compound & space group & case & theory & remark & frequency at which the cumulative κ$_{L}$ reaches 50% of its total [THz] & phonon MFP at 50% thermal conductivity accumulation [nm] \\
\hline
BN & F-43m & interstitial C, charge -1, 1 unpaired electron, no free-carrier scattering, 1e20 defects/cm³, 300 K, relaxation-time approximation & PBEsol (partly with r2SCAN force constants) + T-matrix and Boltzmann transport & the same calculation in r2SCAN missed its lab check on dopants that give free carriers; the defect's scattering is probably a little low; leaves out scattering by the defect's spin or reorientation; from a small supercell, whose images affect the defect strongly & 6.4 & 190 \\
4H-silicon carbide & P6$_{3}$mc, no. 186 & Al substituting for C, 4H, Al on the C(h) site, off-center (interstitial–vacancy-like), q = +4, 1 unpaired electron, 1×10²⁰ cm⁻³, no free-carrier scattering, T = 300 K, RTA & HSE06 (partly with r2SCAN force constants) + T-matrix and Boltzmann transport & the same calculation in r2SCAN missed its lab check on dopants that give free carriers; the defect's scattering is probably a little low; leaves out scattering by the defect's spin or reorientation; rough, as its electronic state depends on the k-points & 2.1 & 1300 \\